Computed values

## HfTiSnPtSe$_8$ in P2/m
rVV10 results
remark: doubtful: the cell and its end members may not have kept one structure
energy of mixing from Hf2SnPtSe8 and Ti2SnPtSe8 in the P2/m structure: -1.813 meV/atom